crystal & system & method & remark & C_Q(⁶⁷Zn) [MHz] & EFG tensor asymmetry \\
\hline
amorphous InGaZnO$_{4}$ quenched at 3 K/ps & Zn atom (bonded to 4 O; 3.87 Å from the defect) at an O vacancy (charge 0; the missing O was bonded to 1 Ga and 2 Zn; nearest metals Ga at 1.4 Å, Zn at 1.8 Å, Zn at 1.9 Å, Ga at 2.9 Å and Ga at 3.0 Å) & DFT-r2SCAN & such values missed their lab check; a learned potential made the glass & 26.1 & 0.61 \\